Within RPBE//rev-vdW-DF2, the reaction Rh(CH2CHCH2)(CO)2(g) + 2 Al(CH3)2Cl(g) → RhAl(s) + Al(CH3)Cl2(g) + CH3CHCH2(g) + 3/2 C2H2(g) + 2 CO(g) + 5/2 H2(g) (remark: this method missed its lab check, putting depositions too far uphill) is found to have a ΔE_rxn (electronic) of 3.51 eV, a reaction free energy at 200 °C with each gas at 1 bar of 0.08 eV, a reaction free energy at 300 °C with each gas at 1 bar of -0.51 eV and a reaction free energy at 400 °C with each gas at 1 bar of -1.10 eV.

Within RPBE//rev-vdW-DF2, the reaction Ir(acac)(CO)2(g) + SiH2Cl2(g) → IrSi(s) + CH3C(O)CHCCH2(g) + 1/2 CO2(g) + 3/2 CO(g) + 2 HCl(g) + 1/2 H2O(g) (acac: acetylacetonate) (remark: this method missed its lab check, putting depositions too far uphill) is found to have a ΔE_rxn (electronic) of 2.56 eV, a reaction free energy at 200 °C with each gas at 1 bar of -0.14 eV, a reaction free energy at 300 °C with each gas at 1 bar of -0.65 eV and a reaction free energy at 400 °C with each gas at 1 bar of -1.16 eV.

the reaction TiBr4(g) + SiCl4(g) + 4 H2(g) → TiSi(s) + 4 HBr(g) + 4 HCl(g) was studied in RPBE//rev-vdW-DF2 (remark: this method missed its lab check, putting depositions too far uphill), where its ΔE_rxn (electronic) equals 6.02 eV, its reaction free energy at 200 °C with each gas at 1 bar equals 4.49 eV, its reaction free energy at 300 °C with each gas at 1 bar equals 4.18 eV and its reaction free energy at 400 °C with each gas at 1 bar equals 3.88 eV.

the reaction of gaseous MoCl4 with 8 SiH3Cl(g) to give solid MoSi2, 6 SiCl2(g) and 12 H2(g) was studied in RPBE//rev-vdW-DF2 (remark: this method missed its lab check, putting depositions too far uphill), where its ΔE_rxn (electronic) equals 4.26 eV, its reaction free energy at 200 °C with each gas at 1 bar equals -1.47 eV, its reaction free energy at 300 °C with each gas at 1 bar equals -2.52 eV and its reaction free energy at 400 °C with each gas at 1 bar equals -3.59 eV.

the formation of solid iridium from Ir(CH2CHCH2)3(g) and 9 HCOOH(g) with release of 18 CO(g) and 33/2 H2(g) was studied in r2SCAN+rVV10//rev-vdW-DF2 (remark: this method missed its lab check, putting depositions too far uphill), where its ΔE_rxn (electronic) equals 23.16 eV, its reaction free energy at 200 °C with each gas at 1 bar equals 2.98 eV, its reaction free energy at 300 °C with each gas at 1 bar equals -0.37 eV and its reaction free energy at 400 °C with each gas at 1 bar equals -3.74 eV.

Within RPBE//rev-vdW-DF2, the reaction 3 Mo(C6H6)2(g) + SiH4(g) → Mo3Si(s) + 6 C6H6(g) + 2 H2(g) (remark: this method missed its lab check, putting depositions too far uphill) is found to have a ΔE_rxn (electronic) of -6.81 eV, a reaction free energy at 200 °C with each gas at 1 bar of -9.62 eV, a reaction free energy at 300 °C with each gas at 1 bar of -10.20 eV and a reaction free energy at 400 °C with each gas at 1 bar of -10.78 eV.

the reaction Rh(C2H4)2Cp(g) + 49/2 O3(g) → Rh(s) + 9 CO2(g) + 49/2 O2(g) + 13/2 H2O(g) was studied in r2SCAN+rVV10//rev-vdW-DF2 (remark: this method missed its lab check, putting depositions too far uphill), where its ΔE_rxn (electronic) equals -95.67 eV, its reaction free energy at 200 °C with each gas at 1 bar equals -105.13 eV, its reaction free energy at 300 °C with each gas at 1 bar equals -107.20 eV and its reaction free energy at 400 °C with each gas at 1 bar equals -109.22 eV.

the reaction 11 Al3Ti(s) + Ti(CH3CH(CH3)O)4(g) → 4/3 Al2O3(s) + 12 TiC(s) + 91/3 Al(s) + 14 H2(g) was studied in RPBE//rev-vdW-DF2 (remark: this method missed its lab check, putting depositions too far uphill), where its ΔE_rxn (electronic) equals -2.37 eV, its reaction free energy at 200 °C with each gas at 1 bar equals -12.86 eV, its reaction free energy at 300 °C with each gas at 1 bar equals -14.35 eV and its reaction free energy at 400 °C with each gas at 1 bar equals -15.86 eV.

Within rev-vdW-DF2, the reaction Nb(N(CH3)2)5(g) + 2 SiH4(g) → NbSi2(s) + 5 HCN(g) + 13/2 H2(g) + 5 CH4(g) (remark: this method missed its lab check, putting depositions too far uphill) is found to have a ΔE_rxn (electronic) of 5.05 eV, a reaction free energy at 200 °C with each gas at 1 bar of -5.27 eV, a reaction free energy at 300 °C with each gas at 1 bar of -7.13 eV and a reaction free energy at 400 °C with each gas at 1 bar of -9.00 eV.

Within r2SCAN+rVV10//rev-vdW-DF2, the reaction 3 Cu(P(CH3)3)Cp(g) + 4 Al(C2H5)3(g) → Cu3Al(s) + 3 AlCp(g) + 3 P(CH3)3(g) + 12 C2H4(g) + 6 H2(g) (remark: this method missed its lab check, putting depositions too far uphill) is found to have a ΔE_rxn (electronic) of 13.06 eV, a reaction free energy at 200 °C with each gas at 1 bar of 0.80 eV, a reaction free energy at 300 °C with each gas at 1 bar of -1.35 eV and a reaction free energy at 400 °C with each gas at 1 bar of -3.48 eV.

the reaction Ru(EtCp)2(g) + 19 H2(g) → Ru(s) + 14 CH4(g) was studied in rev-vdW-DF2 (remark: this method missed its lab check, putting depositions too far uphill), where its ΔE_rxn (electronic) equals -14.12 eV, its reaction free energy at 200 °C with each gas at 1 bar equals -8.84 eV, its reaction free energy at 300 °C with each gas at 1 bar equals -8.32 eV and its reaction free energy at 400 °C with each gas at 1 bar equals -7.72 eV.

the reaction Co(tmeda)Cl2(g) + 2 SiH3CH3(g) → CoSi2(s) + tmeda(g) + C2H4(g) + 3 H2(g) + 2 HCl(g) (tmeda: tetramethylethylenediamine) was studied in rev-vdW-DF2 (remark: this method missed its lab check, putting depositions too far uphill), where its ΔE_rxn (electronic) equals 0.67 eV, its reaction free energy at 200 °C with each gas at 1 bar equals -1.87 eV, its reaction free energy at 300 °C with each gas at 1 bar equals -2.32 eV and its reaction free energy at 400 °C with each gas at 1 bar equals -2.78 eV.

the reaction 3/4 WSi2(s) + WCl6(g) → 7/4 W(s) + 3/2 SiCl4(g) was studied in optB88-vdW//rev-vdW-DF2 (remark: this method missed its lab check, putting depositions too far uphill), where its ΔE_rxn (electronic) equals -2.51 eV, its reaction free energy at 200 °C with each gas at 1 bar equals -2.92 eV, its reaction free energy at 300 °C with each gas at 1 bar equals -3.01 eV and its reaction free energy at 400 °C with each gas at 1 bar equals -3.09 eV.

Within rev-vdW-DF2, the reaction Mo(CH2CHCHCH2)3(g) + 8 O2(g) → Mo(s) + CH2CHCHCH2(g) + 8 CO2(g) + 6 H2(g) (remark: this method missed its lab check, putting depositions too far uphill) is found to have a ΔE_rxn (electronic) of -32.09 eV, a reaction free energy at 200 °C with each gas at 1 bar of -36.55 eV, a reaction free energy at 300 °C with each gas at 1 bar of -37.30 eV and a reaction free energy at 400 °C with each gas at 1 bar of -38.07 eV.

the reaction Ti(N(CH3)2)2Cl2(g) + 11/3 [Al(CH3)2Cl]2(g) + 9/2 H2(g) → Al3Ti(s) + 11/3 Al(CH3)Cl2(g) + 2/3 AlCl3(g) + 2 CH3NCH2(g) + 11 CH4(g) was studied in RPBE//rev-vdW-DF2 (remark: this method missed its lab check, putting depositions too far uphill), where its ΔE_rxn (electronic) equals -1.51 eV, its reaction free energy at 200 °C with each gas at 1 bar equals -6.16 eV, its reaction free energy at 300 °C with each gas at 1 bar equals -7.18 eV and its reaction free energy at 400 °C with each gas at 1 bar equals -8.16 eV.

Within optB88-vdW//rev-vdW-DF2, the reaction of gaseous W(C6H6)2 with 2 SiH4(g) to give solid WSi2, 6 C2H2(g) and 4 H2(g) (remark: this method missed its lab check, putting depositions too far uphill) is found to have a ΔE_rxn (electronic) of 10.46 eV, a reaction free energy at 200 °C with each gas at 1 bar of 4.69 eV, a reaction free energy at 300 °C with each gas at 1 bar of 3.62 eV and a reaction free energy at 400 °C with each gas at 1 bar of 2.53 eV.

Within RPBE//rev-vdW-DF2, the reaction 48/13 Al3Ta(s) + Ta((CH3)3CN)(N(CH3)2)3(g) → 23/13 Al4C3(s) + 4 AlN(s) + 61/13 TaC(s) + 27/2 H2(g) (remark: this method missed its lab check, putting depositions too far uphill) is found to have a ΔE_rxn (electronic) of -5.32 eV, a reaction free energy at 200 °C with each gas at 1 bar of -14.77 eV, a reaction free energy at 300 °C with each gas at 1 bar of -16.09 eV and a reaction free energy at 400 °C with each gas at 1 bar of -17.45 eV.

Within r2SCAN+rVV10//rev-vdW-DF2, the reaction 1/4 Mo(s) + MoO2F2(g) → 3/4 MoO2(s) + 1/2 MoOF4(g) (remark: this method missed its lab check, putting depositions too far uphill) is found to have a ΔE_rxn (electronic) of -1.52 eV, a reaction free energy at 200 °C with each gas at 1 bar of -0.92 eV, a reaction free energy at 300 °C with each gas at 1 bar of -0.80 eV and a reaction free energy at 400 °C with each gas at 1 bar of -0.68 eV.

Within RPBE//rev-vdW-DF2, the reaction Ru(chd)(CO)3(g) + SiH3CH3(g) → RuSi(s) + chd(g) + 1/6 C6H6(g) + 3 CO(g) + 5/2 H2(g) (chd: 1,3-cyclohexadiene) (remark: this method missed its lab check, putting depositions too far uphill) is found to have a ΔE_rxn (electronic) of 2.06 eV, a reaction free energy at 200 °C with each gas at 1 bar of -1.23 eV, a reaction free energy at 300 °C with each gas at 1 bar of -1.83 eV and a reaction free energy at 400 °C with each gas at 1 bar of -2.43 eV.

Within optB88-vdW//rev-vdW-DF2, the reaction 5/2 [Al(N(CH3)2)3]2(g) + [NiCl2]2(g) → Ni2Al3(s) + 2 Al(N(CH3)2)Cl2(g) + 13/2 HN(CH3)2(g) + 13/2 CH3NCH2(g) (remark: this method missed its lab check, putting depositions too far uphill) is found to have a ΔE_rxn (electronic) of 7.57 eV, a reaction free energy at 200 °C with each gas at 1 bar of -2.33 eV, a reaction free energy at 300 °C with each gas at 1 bar of -4.23 eV and a reaction free energy at 400 °C with each gas at 1 bar of -6.11 eV.

the reaction Co(CO)3(NO)(g) + SiHCl3(g) + 7/2 H2(g) → CoSi(s) + 3 CO(g) + 3 HCl(g) + NH3(g) + H2O(g) was studied in RPBE//rev-vdW-DF2 (remark: this method missed its lab check, putting depositions too far uphill), where its ΔE_rxn (electronic) equals 0.46 eV, its reaction free energy at 200 °C with each gas at 1 bar equals -1.05 eV, its reaction free energy at 300 °C with each gas at 1 bar equals -1.43 eV and its reaction free energy at 400 °C with each gas at 1 bar equals -1.79 eV.

Within RPBE//rev-vdW-DF2, the reaction 2 CoCp(CO)2(g) + 9 AlH3(N(CH3)3)(g) → Co2Al9(s) + 2 CpH(g) + 9 N(CH3)3(g) + 4 CO(g) + 25/2 H2(g) (remark: this method missed its lab check, putting depositions too far uphill) is found to have a ΔE_rxn (electronic) of -2.30 eV, a reaction free energy at 200 °C with each gas at 1 bar of -12.59 eV, a reaction free energy at 300 °C with each gas at 1 bar of -14.59 eV and a reaction free energy at 400 °C with each gas at 1 bar of -16.60 eV.

the reaction 6 RuSi(s) + Si3H8(g) → 3 Ru2Si3(s) + 4 H2(g) was studied in rev-vdW-DF2 (remark: not checked against measurements), where its ΔE_rxn (electronic) equals -2.63 eV, its reaction free energy at 200 °C with each gas at 1 bar equals -3.98 eV, its reaction free energy at 300 °C with each gas at 1 bar equals -4.23 eV and its reaction free energy at 400 °C with each gas at 1 bar equals -4.49 eV.

Within rev-vdW-DF2, the reaction 3 Ir(CH2CHCH2)(CO)3(g) + 5 SiH3N(CH3)2(g) → Ir3Si5(s) + 3 CH3CHCH2(g) + 5 CH3NCH2(g) + 9 CO(g) + 17/2 H2(g) (remark: this method missed its lab check, putting depositions too far uphill) is found to have a ΔE_rxn (electronic) of 5.77 eV, a reaction free energy at 200 °C with each gas at 1 bar of -6.53 eV, a reaction free energy at 300 °C with each gas at 1 bar of -8.79 eV and a reaction free energy at 400 °C with each gas at 1 bar of -11.05 eV.